Computed values

Crystal, Space group, observed, Functional, Result
monoclinic AgAsO2, C2, -, HSE06, theoretical band-gap energy 3.64 eV
rhombohedral zinc cobalt fluoride (ZnCoF6), R-3, -, r²SCAN with spin-orbit coupling in second variation, μ_orb of the most magnetic atom (r2SCAN) 0.037 μ_B
trigonal Al2As2Te5, P-3m1, -, vdW-DF-cx, crystallographic density Dx 5.91 g cm⁻³; energy above the convex hull of competing phases 80 meV atom⁻¹; density of states at the Fermi energy 0.47 per eV per atom
ZrSe3, P21/m, -, r²SCAN+rVV10, compression modulus 38 GPa
calcite-type strontium carbonate, R-3c, -, diffusion Monte Carlo on cohesion (with LDA's fixed nodes), DMC cohesive energy 5.95 eV/atom
Li2CN2, I4/mmm, density 1.51 g/cm³ (tetragonal), r2SCAN, crystallographic density Dx 1.53 g cm⁻³; energy above the convex hull of competing phases -367 meV atom⁻¹; E_coh 4.83 eV/atom
monoclinic NiCa2TeO6, P2_1/c, -, r²SCAN+U, crystallographic density Dx 5.18 g cm⁻³; energy above the convex hull of competing phases -15 meV atom⁻¹
rhombohedral silver hexafluorotantalate (AgTaF6), R-3, -, r²SCAN+rVV10, magnetic moment 0.00 μB/atom